According to PBEsol on HSE06 geometries, a defect pair of interstitial hydrogen and a native carbon interstitial in 4H-SiC (4H polytype, charge 0, spin 1/2, about Cs symmetry, nucleus: Si with 4 C at 1.78 to 1.90 Å, 1.78 Å from the atom with the most spin) (remark: the isotropic part lacks core polarization) has a ²⁹Si Fermi contact term of 20.1 MHz and an anisotropic part b of the silicon-29 hyperfine interaction (where A∥ = a + 2b) of -1.71 MHz.

At the DD-PBE0 on HSE06 geometries level, Mn on Si's site in diamond cubic Si in Fd-3m (charge +1, spin 1, about Td symmetry, nucleus: Si with 3 Si at 2.35 Å and 1 Mn at 2.49 Å, 2.49 Å from the atom with the most spin, mean of 4 alike) (remark: may be spin-contaminated; the isotropic part lacks core polarization) shows a ²⁹Si Fermi contact term of 44.9 MHz and an anisotropic part b of the silicon-29 hyperfine interaction (where A∥ = a + 2b) of 11.5 MHz.

At the PBEsol on HSE06 geometries level, a defect pair of a nitrogen-for-oxygen substitution and a magnesium-for-silicon substitution in alpha-quartz SiO₂ in P3₂21, trigonal (charge +2, spin 1/2, about C1 symmetry, nucleus: Si with 4 O at 1.60 to 1.69 Å, 2.65 Å from the atom with the most spin) (remark: the isotropic part lacks core polarization) shows a ²⁹Si Fermi contact term of -93.4 MHz and an anisotropic part b of the silicon-29 hyperfine interaction (where A∥ = a + 2b) of -6.69 MHz.

At the PBEsol on HSE06 geometries level, an oxygen-for-nitrogen substitution in beta-Si₃N₄ (charge -2, spin 1/2, on the N site with 3 Si at a mean 1.74 Å, about C1 symmetry, nucleus: Si with 3 N at 1.80 to 1.84 Å, 2.72 Å from the atom with the most spin) (remark: this charge is never the stable one; the isotropic part lacks core polarization) shows a ²⁹Si Fermi contact term of 64.0 MHz and an anisotropic part b of the silicon-29 hyperfine interaction (where A∥ = a + 2b) of -14.6 MHz.

According to DD-PBE0 on HSE06 geometries, a defect pair of interstitial hydrogen and a phosphorus-for-silicon substitution in sinoite (Si₂N₂O) (charge -1, spin 1/2, about C1 symmetry, nucleus: Si with 3 N at 1.64 to 1.75 Å and 1 O at 1.65 Å, 4.1 Å from the atom with the most spin) (remark: this charge is never the stable one; the isotropic part lacks core polarization) has a ²⁹Si Fermi contact term of -7.89 MHz and an anisotropic part b of the silicon-29 hyperfine interaction (where A∥ = a + 2b) of -1.12 MHz.